Computed values

compound	system	theory	result
Ni(EtCp)2 adsorbed on Ni/Si-terminated NiSi(111) precovered with 2.6 N(CH3)2 per nm²	lateral cell area: 1.54 nm²	rev-vdW-DF2	closest C(ads)–Si(surf) contact 1.96 Å; length of the longest C-C bond within the adsorbed species 1.55 Å; longest intra-adsorbate Ni-C bond length 2.17 Å
CH3 on the Ni-terminated (100) surface of δ-Ni2Si (axes b < a < c) bearing 5.7 Cl atoms per nm²	lateral cell area: 1.05 nm²	rev-vdW-DF2	closest C(ads)–Si(surf) contact 1.98 Å; closest C(ads)–Ni(surf) contact 2.14 Å; closest H(ads)–Ni(surf) contact 1.79 Å; longest intra-adsorbate C-H bond length 1.15 Å